Q: What does r2SCAN+rVV10 give for the BiSbSe3(1 0 2) surface (Pnma, No. 62) (Se-terminated, with Bi beneath, from the bulk band edges)?
A: The electron affinity is 4.2 eV.

Q: What does r2SCAN with HSE06 band edges give for antisite Cd on the Rb sublattice in CsRb2CdH5 (I4/mcm, No. 140)?
A: The zero phonon line (hole capture at charge -1) is 1.93 eV, the relaxation energy (hole capture at charge -1) is 1.40 eV, the mean phonon energy (hole capture at charge -1) is 42 meV, the lower bound on the Huang Rhys factor (hole capture at charge -1) is 33.8 and the classical barrier to nonradiative capture (hole capture at charge -1) is 0.05 eV.

Q: What does r2SCAN+rVV10 give for a random mixed crystal of TeS (S fraction 0.253) (P3121, No. 152)?
A: The volume is 32 Å³/atom.

Q: What does r2SCAN with HSE06 band edges give for K substituting for Ba in BaZn2Si2O7 (Cmcm, No. 63) (remark: further charges may be stable)?
A: The zero phonon line (electron capture at charge 0) is 4.07 eV, the relaxation energy (electron capture at charge 0) is 1.28 eV, the mean phonon energy (electron capture at charge 0) is 72 meV, the lower bound on the Huang Rhys factor (electron capture at charge 0) is 17.8, the classical barrier to nonradiative capture (electron capture at charge 0) is 1.52 eV and the emission peak if radiative (electron capture at charge 0) is 2.79 eV.

Q: What does RPA+ on HSE06's orbitals give for Be hopping between interstitial positions in monoclinic hafnia (charge state +2) (remark: this method missed its lab check)?
A: The migration barrier (along [0 0 1]) is 0.64 eV.

Task: estimate the r²SCAN result for the Mg3Mn2Al18(1 0 0) surface (Fd-3m, No. 227) (terminated by Mg (out of MgAl4), with 4 Al beneath).
Answer: work function 4.0 eV

Q: What does r²SCAN give for a complex of F substituting for S and Se substituting for S in 2H-molybdenum disulphide (P63/mmc, No. 194) (remark: F_S–Se_S(0) has its parts in two layers)?
A: The binding energy (positive if they attract) (F_S(0) + Se_S(0) → F_S–Se_S(0)) is 0.01 eV.

Q: What does DD-RSH-CAM give for a vacant O site in Ba3Lu4O9 (R32, No. 155) (remark: further charges may be stable; The perfect crystal gains by a distortion that a defect or a carrier set off in another calculation, so it is probably unstable at 0 K, and these numbers are for the undistorted form; From another starting structure this defect rearranged the whole cell, so a lower form exists, its energies are upper limits, and its levels may be wrong)?
A: The transition level above valence band (+2/+1) is 3.80 eV, the transition level below conduction band (+2/+1) is 2.18 eV, the transition level above valence band (+1/0) is 4.82 eV and the transition level below conduction band (+1/0) is 1.16 eV.